Compound; Symmetry; System; Method; Result
ScCo3B2; P6/mmm; +3% uniaxial strain along [11-20], other dimensions held; r2SCAN; "mean nearest-neighbour distance 2.167 Å; shortest Co–X distance (X in the first shell) 2.034 Å; first-shell Co bond distance (max.) 2.046 Å"
ordered Cd0.25Hg0.75Te; P-4m2, no. 115; same cell size and shape as MgHg3Te4; r2SCAN; "mean nearest-neighbour distance 2.832 Å; average nearest-neighbor distance at the 4-coordinate Cd site 2.829 Å"
Ag2SiSe3; P21/c, no. 14; -3.6% [010] uniaxial strain, lateral dimensions fixed; HSE06; "mean nearest-neighbour distance 2.387 Å; shortest Si–X distance (X in the first shell) 2.235 Å; first-shell Si bond distance (max.) 2.319 Å"
Au3Sn6BiSb2; C2/m; +1.5% uniaxial strain along [001], other dimensions held; r2SCAN; "mean nearest-neighbour distance 2.897 Å; shortest Sn–X distance (X in the first shell) 2.830 Å; first-shell Sn bond distance (max.) 3.167 Å"
Ba2TiS2Te2; I4/mmm, no. 139; same cell size and shape as Ba2ZrS2Te2; r2SCAN; "mean nearest-neighbour distance 2.856 Å; average nearest-neighbor distance at the 4-coordinate Ti site 2.524 Å"
YZnAsO; P4/nmm, no. 129; same cell size and shape as YZnPO; r2SCAN; "mean nearest-neighbour distance 2.369 Å; average nearest-neighbor distance at the 4-coordinate As site 2.512 Å"
BaPdAlGa; R3m; on the lattice of BaPdZnGa; r2SCAN; "mean nearest-neighbour distance 2.743 Å; average nearest-neighbor distance at the 6-coordinate Al site 2.684 Å"
ordered MgSe0.25Te0.75; R3m, no. 160; -2.4% biaxial strain in (0001), no Poisson relaxation; r2SCAN; "mean nearest-neighbour distance 2.670 Å; shortest Te–X distance (X in the first shell) 2.728 Å; first-shell Te bond distance (max.) 2.761 Å"